ordered SnSSe$_{0.25}$Te$_{0.75}$ (R3m); PET-MAD-S 1.6 (machine-learned potential); bulk elastic modulus 38 GPa
ordered AlAs$_{0.5}$Sb$_{0.5}$ (P3m1); LDA; bulk elastic modulus 63 GPa
CuZr (Pm-3m); r2SCAN; volume 17.2 A^3/atom
Sc$_2$SeTe$_2$, ultrathin sheet; PBE; lowest zone-centre optic mode frequency (negative when imaginary) 50.33 cm⁻¹
Fe$_2$GaP (P2$_1$); PET-OMat-S (machine-learned potential); bulk elastic modulus 153 GPa
PtPdNi$_2$Si$_4$ (Pm); revPBE; heat of formation -0.47 eV atom⁻¹
ordered Si$_{0.5}$Ge$_{0.5}$ (P$\bar{3}$m1), +1.5% biaxial strain parallel to (0001); HSE06; computed band-gap energy 0.63 eV [measured: Si0.5Ge0.5 (alloy, amorphous): optical gap = 1.43 eV (film, hydrogenated a-Si,Ge:H, about 50 at.% Ge, magnetron sputtered, Tauc plot)]
ordered Ga$_{0.2}$Al$_{0.8}$P$_{0.2}$As$_{0.8}$ (R3m), +1% biaxial strain parallel to (0001); PET-OMat-S+D3(BJ) (machine-learned potential); strain energy per atom 2.245 meV atom⁻¹; average in-plane normal stress (+ tensile, − compressive) 1.596 GPa